Q: What does HSE06 give for the (010) surface of Lu2Te3 (Fddd) (11.9 Å film)?
A: The γ_surf is 0.36 J m⁻².

Q: What does LDA give for the Zr3Ni (100) surface (#63) (8.0 Å thick film) (remark: doubtful: it includes the strain energy of another functional's geometry)?
A: The γ_surf is 2.08 J m⁻².

Task: estimate the optB88-vdW result for the TiNbNi (010) surface (#46) (9.1 Å thick film) (remark: doubtful: it includes the strain energy of another functional's geometry).
Answer: γ_surf 2.52 J m⁻²

Task: estimate the LDA result for the TiTaIn2 (110) surface (#123) (8.3 Å thick film) (remark: doubtful: it includes the strain energy of another functional's geometry).
Answer: γ_surf 1.59 J m⁻²

Q: What does PET-OMat-S (machine-learned potential) give for the HgZn3S3Te (11-20) surface (#156) (10.0 Å thick film)?
A: The γ_surf is 0.12 J m⁻².

Task: estimate the PBEsol result for the LiAuC2 (11-20) surface (#187) (13.1 Å thick film).
Answer: γ_surf 0.29 J m⁻²

Q: What does HSE06 give for the PtFeO2 (11-20) surface (#166) (4.2 Å thick film) (remark: doubtful: it includes the strain energy of another functional's geometry)?
A: The γ_surf is 1.50 J m⁻².

Task: estimate the HSE06 result for the CsRbPtC2 (11-20) surface (#156) (11.0 Å thick film).
Answer: γ_surf 0.26 J m⁻²